## BaCaTi2O6 in Pmm2, +1.5% uniaxial strain along [010]
r2SCAN meta-GGA results
energy difference ΔE with respect to the unstrained lattice: 1.869 meV per atom
σ_uniaxial (tensile > 0): 3.338 GPa

## 6H-zinc sulphide in P63mc, -4.5% [0001] uniaxial strain
PET-OMAD-S (machine-learned potential) results
energy difference ΔE with respect to the unstrained lattice: 14.97 meV per atom
σ_uniaxial (tensile > 0): -5.416 GPa

## HgV2P4O14 in P-1
PBEsol+U results
net magnetization: 0.19 μB per atom

## AuCu3-type ThSn3 in Pm-3m
PET-MAD-S 1.6 (machine-learned potential) results
G_VRH: 21.02 GPa
modulus of elasticity (Hill average): 57.83 GPa
C11: 90.50 GPa
C12: 71.03 GPa
C44: 34.97 GPa
Hill-averaged Poisson ratio: 0.376